formula; system; functional; surface energy [J/m²]
anti-CdI2-type tantalum hemicarbide; (10-10) surface, slab thickness = 5.4 Å; DFT (r2SCAN); 3.7